Computed values

Q: What does HSE06 give for a vacancy of Mo beside O on Te's site in free-standing monolayer 2H-MoTe2 (remark: such sites, shapes and spins missed their lab check)?
A: The Bader charge on O (q = -1) is -1.03 e, the shortest O–Mo bond length, charge state -2 is 1.89 angstrom and the Bader charge on O (q = -2) is -1.02 e.